Calculated properties

| formula | case | functional | mean distance from B to 3 N neighbours (for the defect's B) [Å] | mean distance from Si to 2 N neighbours (for the defect's Si) [Å] |
|---|---|---|---|---|
| w-aluminium nitride | Si replacing Al paired with B replacing Al, C1 geometry, q = +1 | HSE06 at r2SCAN's lattice | 1.550 | 1.751 |